bare β-Si3N4(0001), I atom (in H2ISi; bonded to Si, and to Si of the surface) of reacted SiH2I2 (split into H2ISi (on N and Si) and I (on Si)), coverage 0.67 per nm² | r2SCAN on r2SCAN+rVV10 geometries (remark: the surface is metastable, as it has a lower form; other products may be lower) | Bader charge on I in the ground state -0.50 e | final-state partial charge on I from Bader analysis, including the charge of the core hole 0.09 e | screening electrons gained by the adsorbate with the core hole (Bader count, which overstates charge transfer) 0.30
Li-doped m-HfO₂ (P21/c), 6.25 cat% Li, with 4.69% compensating O vacancies, stress-free, Hf₃₀Li₂O₆₁ SQS supercell, one configuration | GGA-PBEsol | average clamped static dielectric constant 17.2 | smallest principal component of the clamped static dielectric tensor 14.9 | intermediate principal static dielectric constant at constant strain 18.0 | largest principal static εr at constant strain 18.7